{"compound": "InAlSb2", "space_group": "Cmmm", "method": "PBEsol", "volume per atom [Å³ per atom]": 25.8}